First-principles data

* subsurface interstitial B under the Si-terminated tetragonal MoSi2(112) surface, 1.2 B atoms/nm², most stable site 2.15 to 4.3 Å deep: rev-vdW-DF2 lowest of the three B normal-mode frequencies in a rigid host 471 cm-1, middle of three vibrational eigenfrequencies with only the B atom free to move 561 cm-1, B local vibrational mode (LVM) frequency, highest of three, host frozen 685 cm-1
* an extra B atom in amorphous Ta2N, in one cell, at the most stable site, with nearby atoms Ta 2.24, Ta 2.25, Ta 2.27, Ta 2.42, Ta 2.43, Ta 2.51, Ta 2.78 Å away: r2SCAN (remark: a learned potential made the glass) lowest of the three normal-mode frequencies of boron in a rigid host 348 cm-1, rigid-host ν_vib(B) for the middle of the three modes 599 cm-1, ν_max of the three B modes (host fixed) 659 cm-1
* adsorbed B atom on the Mo(110) surface, boron in the energetically favored site, area density 1.8 nm⁻²: rev-vdW-DF2 lowest of the three B normal-mode frequencies in a rigid host 233 cm-1, middle of three vibrational eigenfrequencies with only the B atom free to move 534 cm-1, B local vibrational mode (LVM) frequency, highest of three, host frozen 551 cm-1